NaBCl4 [I41/a, tetragonal]
functional: r2SCAN+rVV10
D_calc: 2.16 g cm⁻³
cohesive energy of the solid: 3.56 eV/atom

PbSb [Pm-3m]
functional: DFT (r2SCAN)
D_calc: 9.27 g cm⁻³
E_hull (compound itself excluded from the hull): 198 meV atom⁻¹
cohesive energy of the solid: 2.53 eV/atom
DOS at E_F: 0.59 per eV per atom

ThAsSe [P4/nmm, tetragonal]
functional: r2SCAN+rVV10
D_calc: 8.86 g cm⁻³
E_hull (compound itself excluded from the hull): 7 meV atom⁻¹
cohesive energy of the solid: 5.70 eV/atom
DOS at E_F: 0.33 per eV per atom

Pb3Te2I2 [R-3m, rhombohedral]
functional: r2SCAN+rVV10
D_calc: 7.12 g cm⁻³
E_hull (compound itself excluded from the hull): 6 meV atom⁻¹
cohesive energy of the solid: 3.05 eV/atom

PtAsS [P-6m2, hexagonal]
functional: DFT (r2SCAN)
D_calc: 4.52 g cm⁻³
E_hull (compound itself excluded from the hull): 571 meV atom⁻¹
cohesive energy of the solid: 3.78 eV/atom
DOS at E_F: 0.34 per eV per atom

Rh2PaP2 [P-3m1, trigonal]
functional: DFT (r2SCAN)
D_calc: 9.67 g cm⁻³
E_hull (compound itself excluded from the hull): 1 meV atom⁻¹
cohesive energy of the solid: 5.89 eV/atom
DOS at E_F: 0.55 per eV per atom

NaLi2PdH3 [P4/mmm]
functional: DFT (PBEsol)
D_calc: 3.21 g cm⁻³
DOS at E_F: 0.06 per eV per atom

Sr3Sb2O3Te3 [R3m]
functional: r2SCAN+rVV10
D_calc: 5.38 g cm⁻³
cohesive energy of the solid: 4.32 eV/atom

Na2KB3O6 [C2/c, monoclinic]
functional: DFT (r2SCAN)
D_calc: 2.47 g cm⁻³
E_hull (compound itself excluded from the hull): 17 meV atom⁻¹
cohesive energy of the solid: 5.65 eV/atom

AuBa2Li7 [R-3m, rhombohedral]
functional: r2SCAN+rVV10
D_calc: 3.08 g cm⁻³
cohesive energy of the solid: 2.10 eV/atom
DOS at E_F: 0.54 per eV per atom

Pb3In2Zr3C2 [R-3m, rhombohedral]
functional: DFT (r2SCAN)
D_calc: 8.91 g cm⁻³
E_hull (compound itself excluded from the hull): 39 meV atom⁻¹
cohesive energy of the solid: 5.07 eV/atom
DOS at E_F: 0.35 per eV per atom

Na6SnAs [P321]
functional: DFT (r2SCAN)
D_calc: 2.49 g cm⁻³
E_hull (compound itself excluded from the hull): 39 meV atom⁻¹
cohesive energy of the solid: 1.92 eV/atom
DOS at E_F: 0.29 per eV per atom

MgCuAl [Pnma]
functional: DFT (LDA)
D_calc: 4.12 g cm⁻³
DOS at E_F: 0.33 per eV per atom

NiGe [P4/nmm, tetragonal]
functional: DFT (r2SCAN)
D_calc: 8.41 g cm⁻³
E_hull (compound itself excluded from the hull): 122 meV atom⁻¹
cohesive energy of the solid: 4.41 eV/atom
DOS at E_F: 0.29 per eV per atom

B2 CuSc [Pm-3m, cubic]
functional: DFT (r2SCAN)
D_calc: 5.32 g cm⁻³
cohesive energy of the solid: 4.23 eV/atom
DOS at E_F: 0.62 per eV per atom

HfRaSeS2 [Ima2, orthorhombic]
functional: r2SCAN+rVV10
D_calc: 6.96 g cm⁻³
E_hull (compound itself excluded from the hull): 25 meV atom⁻¹
cohesive energy of the solid: 5.48 eV/atom

AgLiBr2 [Pmn21, orthorhombic]
functional: DFT (r2SCAN)
D_calc: 4.14 g cm⁻³
E_hull (compound itself excluded from the hull): 16 meV atom⁻¹
cohesive energy of the solid: 2.86 eV/atom

Sc2InC [P63/mmc]
functional: DFT (r2SCAN)
D_calc: 4.85 g cm⁻³
E_hull (compound itself excluded from the hull): 4 meV atom⁻¹
cohesive energy of the solid: 5.20 eV/atom
DOS at E_F: 0.26 per eV per atom

AlRh2Si2 [P-3m1, trigonal]
functional: DFT (r2SCAN)
D_calc: 6.68 g cm⁻³
E_hull (compound itself excluded from the hull): 84 meV atom⁻¹
cohesive energy of the solid: 5.49 eV/atom
DOS at E_F: 0.25 per eV per atom

WNbO4 [P21, monoclinic]
functional: DFT (r2SCAN)
D_calc: 8.24 g cm⁻³
E_hull (compound itself excluded from the hull): 52 meV atom⁻¹
cohesive energy of the solid: 6.72 eV/atom

Ag3Na2RbP2 [R-3m, rhombohedral]
functional: optB86b-vdW
D_calc: 4.58 g cm⁻³
E_hull (compound itself excluded from the hull): 3 meV atom⁻¹

WOI4 [I4/m, tetragonal]
functional: r2SCAN+D4
D_calc: 6.21 g cm⁻³
E_hull (compound itself excluded from the hull): -2 meV atom⁻¹
DOS at E_F: 0.11 per eV per atom

IrThSi [P-6m2, hexagonal]
functional: DFT (r2SCAN)
D_calc: 12.00 g cm⁻³
cohesive energy of the solid: 6.95 eV/atom
DOS at E_F: 0.827 per eV per atom

LiGe2Br5 [C2/c, monoclinic]
functional: r2SCAN+rVV10
D_calc: 4.24 g cm⁻³
cohesive energy of the solid: 2.98 eV/atom

RhTe3 [C2/m]
functional: r2SCAN+D4
D_calc: 7.51 g cm⁻³
DOS at E_F: 0.311 per eV per atom

AlCo2Sc [Fm-3m, cubic]
functional: DFT (r2SCAN)
D_calc: 6.00 g cm⁻³
E_hull (compound itself excluded from the hull): 4 meV atom⁻¹
cohesive energy of the solid: 4.69 eV/atom
DOS at E_F: 0.30 per eV per atom

BaCsAs [Pnma, orthorhombic]
functional: r2SCAN+rVV10
D_calc: 4.74 g cm⁻³
E_hull (compound itself excluded from the hull): -65 meV atom⁻¹
cohesive energy of the solid: 3.04 eV/atom

Pt2Si [I4/mmm]
functional: r2SCAN+rVV10
D_calc: 15.13 g cm⁻³
cohesive energy of the solid: 6.44 eV/atom
DOS at E_F: 0.23 per eV per atom
measured: density = 15.196 g/cm³ (α, ZrH2 type, at 34 at.% Si, X-ray density)

ThP2Se6 [P42/m, tetragonal]
functional: r2SCAN+rVV10
D_calc: 4.89 g cm⁻³
E_hull (compound itself excluded from the hull): -36 meV atom⁻¹
cohesive energy of the solid: 4.07 eV/atom

BaSn3S4 [R3m]
functional: r2SCAN+rVV10
D_calc: 4.71 g cm⁻³
E_hull (compound itself excluded from the hull): 18 meV atom⁻¹
cohesive energy of the solid: 4.13 eV/atom

In2AuCa [Cmcm, orthorhombic]
functional: r2SCAN+rVV10
D_calc: 8.34 g cm⁻³
E_hull (compound itself excluded from the hull): -23 meV atom⁻¹
cohesive energy of the solid: 3.47 eV/atom
DOS at E_F: 0.26 per eV per atom

MoO3·H2O [Cmc21, orthorhombic], spin-unpolarized
functional: r2SCAN+rVV10
D_calc: 3.50 g cm⁻³
cohesive energy of the solid: 4.78 eV/atom
measured: H2MoO4 (phase not stated): density = 3.112 g/cm³